With the RPA on formation and cohesion (on r2SCAN's orbitals), we obtain for NiRhSn4 (I422) a cohesive energy E_coh from ACFDT-RPA of 4.18 eV atom⁻¹.
Calculations on MgZr2N3 (Pnma) with the RPA on formation and cohesion (on r2SCAN's orbitals) yield a cohesive energy E_coh from ACFDT-RPA of 6.24 eV atom⁻¹.
Calculations on ZrAl₄C₄ (P3̄m1) with the RPA on formation and cohesion (on r2SCAN's orbitals) yield a cohesive energy E_coh from ACFDT-RPA of 5.71 eV atom⁻¹.
With the RPA on formation and cohesion (on r2SCAN's orbitals), we obtain for Pd7SnP2 (I4/mmm) a cohesive energy E_coh from ACFDT-RPA of 4.01 eV atom⁻¹.
Calculations on Ta2Co3Si (P63/mmc) with the RPA on formation and cohesion (on r2SCAN's orbitals) yield a cohesive energy E_coh from ACFDT-RPA of 5.99 eV atom⁻¹.
Calculations on C54 TiGe₂ with the RPA on formation and cohesion (on r2SCAN's orbitals) yield a cohesive energy E_coh from ACFDT-RPA of 4.49 eV atom⁻¹.
Calculations on Cr3Si-type Mo₃Sn with the RPA on formation and cohesion (on r2SCAN's orbitals) yield a cohesive energy E_coh from ACFDT-RPA of 5.61 eV atom⁻¹.
With the RPA on formation and cohesion (on r2SCAN's orbitals), we obtain for Y5ZrN6 (C2/m) a cohesive energy E_coh from ACFDT-RPA of 6.58 eV atom⁻¹.
Calculations on LuZnFeO₄ (R3m) with the RPA on formation and cohesion (on r2SCAN's orbitals) yield a cohesive energy E_coh from ACFDT-RPA of 5.16 eV atom⁻¹.
With the RPA on formation and cohesion (on r2SCAN's orbitals), we obtain for Zr₃GeN₂ (P6₃/mmc) a cohesive energy E_coh from ACFDT-RPA of 6.64 eV atom⁻¹.
With the RPA on formation and cohesion (on r2SCAN's orbitals), we obtain for Zr₃SnO₈ (P1) a cohesive energy E_coh from ACFDT-RPA of 6.62 eV atom⁻¹.
Calculations on InN with the RPA on formation and cohesion (on r2SCAN's orbitals) yield a cohesive energy E_coh from ACFDT-RPA of 3.66 eV atom⁻¹. Experiment gives InN (P63mc) a cohesive energy of 3.86 eV per atom (heats of formation).
Calculations on ZrCoP (Pnma) with the RPA on formation and cohesion (on r2SCAN's orbitals) yield a cohesive energy E_coh from ACFDT-RPA of 5.68 eV atom⁻¹.
With the RPA on formation and cohesion (on r2SCAN's orbitals), we obtain for ZrTiN (Pmmn) a cohesive energy E_coh from ACFDT-RPA of 6.33 eV atom⁻¹.